Simulation summary

amorphous HfO$_{2}$ with 6.7×10¹⁴ OH/cm², reaction O-H* + Hf(NMe2)4 → O-Hf(NMe2)3* + HNMe2 (Hf(NMe2)4 = tetrakis(dimethylamido)hafnium) at a full inhibitor layer of 1-hexyne (bound by BuCCH + OH* → C6H9* + H2O; 5.0 per nm²), less one molecule per cell,, 1.19 nm² surface unit cell, gas-phase pressure of 10 Pa by transition-state theory on r²SCAN+rVV10 (remark: not checked against measurements; a surface atom is drawn up, over an unknown barrier; an unconfirmed saddle; one patch of a glass that a learned potential made; the separated products may be too high; with estimated vibrations) => log10 of net reaction events per site per second at 150 °C, disregarding competing reactions -15.5, log10 of net reaction events per site per second at 250 °C, disregarding competing reactions -13.6, log10 of net reaction events per site per second at 350 °C, disregarding competing reactions -12.2
clean W(110), reaction [C4H9S]* + MoOCl4 → Cl* + [C4H9S]MoOCl3* at a full inhibitor layer of butanethiol (bound by BuSH → C4H9S* + ½ H2; 6.1 per nm²), 1.48 nm² surface unit cell, gas-phase pressure of 10 Pa by transition-state theory on r²SCAN+rVV10 (remark: not checked against measurements; each molecule is taken to wait as the bound ion; from a constrained structure, not a true saddle; the adsorbed precursor is ionized, so this holds only at about one per cell; the product can fall back, so it assumes a further step that takes 1 s; the top may be a constrained point on the way into the layer; with estimated vibrations) => log10 of net reaction events per site per second at 250 °C, disregarding competing reactions -15.8, log10 of net reaction events per site per second at 400 °C, disregarding competing reactions -9.8, log10 of net reaction events per site per second at 550 °C, disregarding competing reactions -8.8
amorphous SiO$_{2}$ with 4.1×10¹⁴ OH/cm², reaction O-[C3H9Si]* + Ru(EtCp)(NC4H4) → O-Ru(NC4H4)* + [C3H9Si]EtCp (Ru(EtCp)(NC4H4) = (ethylcyclopentadienyl)(pyrrolyl)ruthenium) at a full inhibitor layer of (dimethylamino)trimethylsilane (bound by SiMe3(NMe2) + H* → SiC3H9* + C2H7N; 2.8 per nm²), 1.45 nm² surface unit cell, gas-phase pressure of 10 Pa by transition-state theory on HSE06-D3(BJ)//r²SCAN+rVV10 (remark: not checked against measurements; from a constrained structure, not a true saddle; one patch of a glass that a learned potential made; the final products' energy is unknown; the slab has a lower form; with estimated vibrations) => log10 of net reaction events per site per second at 150 °C, disregarding competing reactions -52.2, log10 of net reaction events per site per second at 250 °C, disregarding competing reactions -42.6, log10 of net reaction events per site per second at 350 °C, disregarding competing reactions -36.1
bare TiN(100) slab, reaction Mo(CO)6 → Mo(CO)5* + CO* at a full inhibitor layer of 1-octanethiol (bound by OctSH → C8H17S* + ½ H2; 5.6 per nm²), 1.78 nm² surface unit cell, gas-phase pressure of 10 Pa by transition-state theory on optB88-vdW//r²SCAN+rVV10 (remark: not checked against measurements; from a constrained structure, not a true saddle; other bonds change too; the final products' energy is unknown; with estimated vibrations) => log10 of net reaction events per site per second at 150 °C, disregarding competing reactions -102.3, log10 of net reaction events per site per second at 250 °C, disregarding competing reactions -83.1, log10 of net reaction events per site per second at 350 °C, disregarding competing reactions -70.1